We ran DFT-HSE06 on Li3VO4 (I-43m) and found that its Poisson's ratio (Hill average) is 0.206, its longitudinal speed of sound in a polycrystal is 7.430 km/s, its transverse speed of sound in a polycrystal is 4.522 km/s and its elastic Debye temperature is 733.3 K.
When Cr$_{2}$RhPt (Cmmm) (on the lattice of V2RhPt) is calculated with DFT-PBEsol, the Poisson's ratio (Hill average) is 0.221, the longitudinal speed of sound in a polycrystal is 5.751 km/s, the transverse speed of sound in a polycrystal is 3.444 km/s and the elastic Debye temperature is 475.7 K.
When cubic double perovskite Sr$_{2}$AlNbO$_{6}$ is calculated with BEEF-vdW, the Poisson's ratio (Hill average) is 0.237, the longitudinal speed of sound in a polycrystal is 7.518 km/s, the transverse speed of sound in a polycrystal is 4.412 km/s and the elastic Debye temperature is 632.9 K.
We ran DFT-PBEsol on SrGeCl$_{6}$ (Fm$\bar{3}$m) and found that its Poisson's ratio (Hill average) is 0.354.
We ran DFT-r2SCAN on PdP2 (Pa-3) and found that its Poisson's ratio (Hill average) is 0.232, its longitudinal speed of sound in a polycrystal is 6.947 km/s, its transverse speed of sound in a polycrystal is 4.102 km/s and its elastic Debye temperature is 539.8 K.
We ran DFT-r2SCAN on B2 NiAl (remark: doubtful) and found that its Poisson's ratio (Hill average) is 0.302 and its longitudinal speed of sound in a polycrystal is 6.992 km/s. When NiAl (Pm-3m) is measured, the Poisson's ratio is 0.31 (CsCl type (B2)).
We ran DFT-r2SCAN on Ba$_{2}$UNiO$_{6}$ (Fm$\bar{3}$m) and found that its Poisson's ratio (Hill average) is 0.299, its longitudinal speed of sound in a polycrystal is 5.160 km/s, its transverse speed of sound in a polycrystal is 2.764 km/s and its elastic Debye temperature is 377.3 K.
We ran DFT-r2SCAN on Ta$_{3}$Ag (Pm$\bar{3}$n) and found that its Poisson's ratio (Hill average) is 0.369, its longitudinal speed of sound in a polycrystal is 4.200 km/s, its transverse speed of sound in a polycrystal is 1.911 km/s and its elastic Debye temperature is 246.0 K.
We ran DFT-PBEsol on IrSe2 (Pa-3) and found that its Poisson's ratio (Hill average) is 0.309, its longitudinal speed of sound in a polycrystal is 4.759 km/s, its transverse speed of sound in a polycrystal is 2.501 km/s and its elastic Debye temperature is 317.2 K.
When TaMo2 (Fd-3m) (on the lattice of TaCr2) is calculated with DFT-PBEsol, the Poisson's ratio (Hill average) is 0.441, the longitudinal speed of sound in a polycrystal is 6.344 km/s, the transverse speed of sound in a polycrystal is 2.062 km/s and the elastic Debye temperature is 293.9 K.
When Sc3BiN (Pm-3m) (on the lattice of Sc3InN) is calculated with DFT-r2SCAN, the Poisson's ratio (Hill average) is 0.292, the longitudinal speed of sound in a polycrystal is 5.371 km/s, the transverse speed of sound in a polycrystal is 2.911 km/s and the elastic Debye temperature is 371.2 K.
When HfAuCuIn (F$\bar{4}$3m) (on the lattice of HfPdCuIn) is calculated with DFT-r2SCAN, the Poisson's ratio (Hill average) is 0.389.
We ran DFT-PBEsol on Ir$_{7}$Ga (Fm$\bar{3}$m) and found that its Poisson's ratio (Hill average) is 0.273, its longitudinal speed of sound in a polycrystal is 5.380 km/s, its transverse speed of sound in a polycrystal is 3.008 km/s and its elastic Debye temperature is 413.1 K.
We ran DFT-HSE06 on SrScNi$_{2}$Ga$_{2}$ (P$\bar{3}$m1) (on the lattice of SrScPt2Ga2) and found that its Poisson's ratio (Hill average) is 0.247, its longitudinal speed of sound in a polycrystal is 4.170 km/s, its transverse speed of sound in a polycrystal is 2.416 km/s and its elastic Debye temperature is 290.4 K.
We ran DFT-PBEsol on Rb$_{2}$O (Fm$\bar{3}$m) (on the lattice of K2O) and found that its Poisson's ratio (Hill average) is 0.361, its longitudinal speed of sound in a polycrystal is 4.055 km/s, its transverse speed of sound in a polycrystal is 1.892 km/s and its elastic Debye temperature is 229.2 K.
When TiTaCo6 (Fm-3m) is calculated with vdW-DF2, the Poisson's ratio (Hill average) is 0.271, the longitudinal speed of sound in a polycrystal is 5.921 km/s, the transverse speed of sound in a polycrystal is 3.318 km/s and the elastic Debye temperature is 474.2 K.
We ran DFT-PBEsol on NbPd7 (Fm-3m) (at 3 GPa) and found that its Poisson's ratio (Hill average) is 0.335, its longitudinal speed of sound in a polycrystal is 5.393 km/s, its transverse speed of sound in a polycrystal is 2.689 km/s and its elastic Debye temperature is 367.5 K.
We ran DFT-PBEsol on LaCuO3 (Pm-3m) and found that its Poisson's ratio (Hill average) is 0.295, its longitudinal speed of sound in a polycrystal is 6.506 km/s, its transverse speed of sound in a polycrystal is 3.509 km/s and its elastic Debye temperature is 521.9 K.
We ran DFT-PBEsol on GaP (Pa$\bar{3}$) and found that its Poisson's ratio (Hill average) is 0.213, its Vickers hardness (empirical estimate) is 8.731 GPa, its longitudinal speed of sound in a polycrystal is 5.900 km/s, its transverse speed of sound in a polycrystal is 3.563 km/s and its elastic Debye temperature is 444.6 K. When GaP (F-43m) is measured, the Poisson's ratio is 0.31 (single crystal), the Knoop hardness is 9.45 GPa (25 g load, varies by ±1550 MPa with indenter orientation), the longitudinal speed of sound is 6.32 km/s (298 K) and the transverse speed of sound is 3.75 km/s. When GaP (sphalerite, F-43m) is measured, the Debye temperature is 446 K.
When YGaCl$_{6}$ (Fm$\bar{3}$m) is calculated with AM05, the Poisson's ratio (Hill average) is 0.289, the longitudinal speed of sound in a polycrystal is 5.314 km/s, the transverse speed of sound in a polycrystal is 2.894 km/s and the elastic Debye temperature is 305.6 K.
We ran DFT-PBEsol on antifluorite Li$_{2}$O and found that its Poisson's ratio (Hill average) is 0.167, its longitudinal speed of sound in a polycrystal is 9.295 km/s, its transverse speed of sound in a polycrystal is 5.876 km/s and its elastic Debye temperature is 962.8 K.
When IrAu$_{7}$ (Fm$\bar{3}$m) is calculated with DFT-PBEsol, the Poisson's ratio (Hill average) is 0.451, the longitudinal speed of sound in a polycrystal is 3.358 km/s, the transverse speed of sound in a polycrystal is 1.003 km/s and the elastic Debye temperature is 133.5 K.
When BiTe (Fm$\bar{3}$m) is calculated with BEEF-vdW, the Poisson's ratio (Hill average) is 0.404.
We ran vdW-DF-cx on PbSnS$_{3}$ (Pm$\bar{3}$m) (at 12 GPa) and found that its Poisson's ratio (Hill average) is 0.324, its longitudinal speed of sound in a polycrystal is 5.150 km/s, its transverse speed of sound in a polycrystal is 2.630 km/s and its elastic Debye temperature is 313.1 K.
We ran DFT-HSE06 on ZrMnRhGe (F$\bar{4}$3m) and found that its Poisson's ratio (Hill average) is 0.275, its longitudinal speed of sound in a polycrystal is 6.091 km/s, its transverse speed of sound in a polycrystal is 3.394 km/s and its elastic Debye temperature is 460.6 K.
When cubic CaSiO$_{3}$ perovskite is calculated with DFT-PBEsol, the Poisson's ratio (Hill average) is 0.215, the longitudinal speed of sound in a polycrystal is 10.29 km/s, the transverse speed of sound in a polycrystal is 6.199 km/s and the elastic Debye temperature is 977.3 K. Experimentally, CaSiO3 (wollastonite, P-1) has a longitudinal speed of sound of 7.48 km/s, a transverse speed of sound of 4.26 km/s and a Debye temperature of 594 K (from elastic constants).
We ran DFT-PBEsol on La2CdS4 (Fd-3m) and found that its Poisson's ratio (Hill average) is 0.363, its longitudinal speed of sound in a polycrystal is 4.349 km/s, its transverse speed of sound in a polycrystal is 2.014 km/s and its elastic Debye temperature is 222.6 K.
We ran DFT-r2SCAN on B4As3P (P-43m) and found that its Poisson's ratio (Hill average) is 0.133, its Vickers hardness (empirical estimate) is 21.91 GPa, its longitudinal speed of sound in a polycrystal is 8.524 km/s, its transverse speed of sound in a polycrystal is 5.548 km/s and its elastic Debye temperature is 767.1 K.
When Ba$_{4}$AsTe$_{3}$ (Pm$\bar{3}$m) (on the lattice of Ba4AsSe3) is calculated with DFT-PBEsol, the Poisson's ratio (Hill average) is 0.358.
When TiIr4Cu (F-43m) is calculated with DFT-PBEsol, the Poisson's ratio (Hill average) is 0.376, the longitudinal speed of sound in a polycrystal is 4.724 km/s, the transverse speed of sound in a polycrystal is 2.103 km/s and the elastic Debye temperature is 284.4 K.
We ran DFT-PBEsol on FrMnBi (P4/nmm) and found that its Poisson's ratio (Hill average) is 0.204, its longitudinal speed of sound in a polycrystal is 1.904 km/s, its transverse speed of sound in a polycrystal is 1.161 km/s and its elastic Debye temperature is 116.6 K.
When BaPtZn$_{3}$ (Pm$\bar{3}$m) is calculated with SG4, the Poisson's ratio (Hill average) is 0.338.